| Formula | Space group | System | Method | Remark | Electronic density of states near the Fermi level (within about 0.4 eV) [states/eV per atom] |
|---|---|---|---|---|---|
| MoTiS4 | P-6m2 | - | DFT-LDA | doubtful | 0.232 |
| Ti2TaBa3O9 | P4/mmm | neutral Ti self-interstitial, cell size N_atoms = 30 | DFT (PBE) | - | 0.344 |